First-principles data

Compound & Symmetry & System & Theory & Remark & Result \\
\hline
wurtzite ZnS & P63mc & Sb substituting for Zn, 25% Sb & PBEsol & doubtful & M_tot per cell 0.265 μ_B; highest spin magnetic moment among all atomic sites 0.053 μ_B \\
trigonal TiSi2C3 & P3m1 & neutral Si-on-C antisite (Si_C) (next to 4 Si), 54-atom simulation cell, with respect to the elemental phases & MACE-MPA-0 (machine-learned potential) & - & E_form 1.53 eV \\
WMoS3Te & R3m & - & DD-r²SCANH & - & calculated max. energy gap near E_F 0.787 eV; calculated electronic gap between occupied and empty levels 0.787 eV \\
Ni3Sn-type Ti3In & - & Sc-on-Ti substitution (Sc_Ti), 1/18 substitution & r²SCAN+rVV10 & - & energy of substitution 0.14 eV \\